Computed values

Zn3MgSe4 (space group P-43m), Bi-for-Mg substitution, ordered alloy by HSE (remark: a charge may not be stable; a further charge may be stable) → max. stable charge state q 1 e
rhombohedral lanthanum aluminate, Pt-for-La substitution by r²SCAN with HSE06 band edges (remark: a further charge may be stable) → max. stable charge state q 3 e, minimum stable charge q_min -3 e
YAl3N4 (space group Cm), Be on Y's site, an ordered alloy by HSE (remark: not checked against measurements) → max. stable charge state q 1 e, minimum stable charge q_min -1 e
Al3InP4 (space group P-43m), Ni-for-Al substitution, ordered alloy by r²SCAN with HSE06 band edges (remark: a charge may not be stable; this method missed its lab check) → max. stable charge state q 2 e
CdTe (cadmium telluride), interstitial Na by r²SCAN+rVV10 with HSE06 band edges (remark: a lower state may be missing) → max. stable charge state q 1 e, minimum stable charge q_min 0.00 e
Al8SbAs7 (space group F-43m), interstitial Fe, an ordered alloy by r²SCAN with HSE06 band edges (remark: a lower state may be missing; a further charge may be stable; a charge may not be stable) → max. stable charge state q 2 e
AlIn3As4 (space group P-43m), Be-for-Al substitution, ordered alloy by r²SCAN+rVV10 with HSE06 band edges (remark: this method missed its lab check) → max. stable charge state q 0.00 e, minimum stable charge q_min -1 e
AlGa7As8 (space group F-43m), Mn-for-Al substitution, ordered alloy by HSE (remark: a further charge may be stable; this method missed its lab check) → max. stable charge state q 0.00 e, minimum stable charge q_min -1 e
Al7BN8 (space group Cm), Nb on Al's site, an ordered alloy, on the 4b site with 4 N neighbours at a mean 1.90 Å by HSE → max. stable charge state q 2 e
ferroelectric lithium niobate, Er-for-Li substitution by r²SCAN with HSE06 band edges (remark: a further charge may be stable) → max. stable charge state q 2 e, minimum stable charge q_min 0.00 e
YAG (YAG), K-for-Al substitution, Wyckoff 16a site, 6-fold coordinated by O, mean neighbour distance 1.92 Å by DD-RSH-CAM (remark: a further charge may be stable) → max. stable charge state q 3 e
cubic calcium fluoride, Ga-for-Ca substitution by HSE (remark: this method missed its lab check) → max. stable charge state q 1 e
alpha-aluminum fluoride, S-for-F substitution by DD-RSH-CAM (remark: the carriers may be the host's own; a charge may not be stable; this method missed its lab check) → max. stable charge state q 5 e
FeSi-type ruthenium monosilicide, interstitial Au by r²SCAN with HSE06 band edges (remark: a lower state may be missing; this method missed its lab check) → max. stable charge state q 1 e, minimum stable charge q_min -1 e
B1 lead sulfide, Sn-for-S substitution by HSE (remark: a further charge may be stable; this method missed its lab check) → max. stable charge state q 4 e
rutile magnesium fluoride (space group P4_2/mnm), interstitial Ag by HSE (remark: a lower state may be missing; the guest may have taken a host atom's site; this method missed its lab check) → max. stable charge state q 2 e, minimum stable charge q_min -1 e
orthorhombic antimony selenide (space group Pnma), Sn-for-Sb substitution, 4c site, 5-fold coordinated by selenium, average site–Se distance 2.84 Å by HSE (remark: not checked against measurements) → max. stable charge state q 1 e, minimum stable charge q_min -1 e
rhombohedral Bi2Te3 (space group R-3m), Ge on Bi's site by r²SCAN+rVV10 with HSE06 band edges (remark: this method missed its lab check) → max. stable charge state q 0.00 e, minimum stable charge q_min -1 e
PbZrO3 (space group Pbam), Re on Pb's site, on the 4h site with 8 O neighbours at a mean 2.73 Å by r²SCAN with HSE06 band edges → max. stable charge state q 5 e, minimum stable charge q_min -3 e
rutile titanium dioxide, Co-for-Ti substitution by r²SCAN with HSE06 band edges (remark: this method missed its lab check) → max. stable charge state q 1 e, minimum stable charge q_min -3 e
zinc-blende ZnS (space group F-43m), Fe-for-Zn substitution by DD-RSH-CAM (remark: this method missed its lab check) → max. stable charge state q 1 e, minimum stable charge q_min 0.00 e
1T-hafnium disulfide (space group P-3m1), Au-for-Hf substitution by r²SCAN+rVV10 with HSE06 band edges (remark: a further charge may be stable) → max. stable charge state q 1 e
Al_Se in free-standing monolayer 1T-PtSe2 by dielectric-dependent range-separated hybrid r²SCAN → upper limit of the stable charge-state range 1 e, most negative thermodynamically stable charge -1 e
Pb2ZrTiO6 (space group R3m), vanadium (V, which isn't a vacancy) on Ti's site by r²SCAN with HSE06 band edges (remark: a further charge may be stable; this method missed its lab check) → max. stable charge state q 1 e, minimum stable charge q_min -2 e